DFT results

When hydrogen at a Σ3 (112)[1-10] symmetrical tilt grain boundary in face-centered cubic aluminum (1.28 at/nm² of solute) is calculated with r²SCAN (remark: this method missed its lab check), the ΔE_seg of the lowest-energy segregation site vs. the most stable bulk Al site (negative = favourable) is -0.34 eV.